Mo3 O12 W1 in Cm | PBEsol | frequency of the lowest Γ-point optical mode (negative values denote imaginary frequencies) -32.65 1/cm